DFT results

KVMoO6 in Cm by r2SCAN+rVV10 → density 3.66 g cm⁻³, cohesion energy 5.58 eV atom⁻¹
AlSbF$_{6}$ in R-3 by r2SCAN meta-GGA → density 4.03 g cm⁻³, cohesion energy 4.49 eV atom⁻¹
PrRuGe in P4/nmm by r2SCAN meta-GGA → density 8.09 g cm⁻³, decomposition energy (negative if stable) -33 meV/atom, DOS at the Fermi level 0.75 per eV per atom
Ba2Cu3Ag in P-3m1 by r2SCAN meta-GGA → density 5.97 g cm⁻³, cohesion energy 3.14 eV atom⁻¹, DOS at the Fermi level 0.545 per eV per atom
Na$_{2}$TiS$_{3}$ in C2/m by r2SCAN+rVV10 → density 2.74 g cm⁻³, decomposition energy (negative if stable) -45 meV/atom, cohesion energy 4.25 eV atom⁻¹
BaI$_{4}$ in P2$_{1}$/c by r2SCAN+rVV10 → density 4.92 g cm⁻³, cohesion energy 2.84 eV atom⁻¹
NaBaSeF in P4/nmm by r2SCAN+rVV10 → density 4.50 g cm⁻³, decomposition energy (negative if stable) 41 meV/atom, cohesion energy 4.38 eV atom⁻¹
TiMoSn in Cmcm by r2SCAN meta-GGA → density 8.28 g cm⁻³, cohesion energy 4.66 eV atom⁻¹, DOS at the Fermi level 0.432 per eV per atom